DFT results

C₁₄H₁₁O₄Rb in C2/c by r2SCAN+rVV10 shifted to the HSE06 gap -> refractive index at long wavelengths 1.75, electronic permittivity 3.07, refractive index at 589 nm 1.80, birefringence at long wavelengths 0.335, birefringence at 589 nm 0.376, Abbe number 23
ZnPdF₆ in R3̄ by r2SCAN shifted to the HSE06 gap -> refractive index at long wavelengths 1.85, electronic permittivity 3.42, refractive index at 589 nm 1.91, birefringence at long wavelengths 0.034, birefringence at 589 nm 0.041, Abbe number 18
potassium nickel(IV) periodate (KNiIO₆) in P312 by r2SCAN shifted to the HSE06 gap -> refractive index at long wavelengths 2.06, electronic permittivity 4.24, refractive index at 589 nm 2.18, birefringence at long wavelengths 0.279, birefringence at 589 nm 0.364, Abbe number 10
K2Ag2SnSe4 in P2/c by r2SCAN+rVV10 shifted to the HSE06 gap -> refractive index at long wavelengths 2.44, electronic permittivity 5.94, refractive index at 589 nm 2.76, birefringence at long wavelengths 0.207, birefringence at 589 nm 0.332, onset of direct absorption at 1 per μm 1.84 eV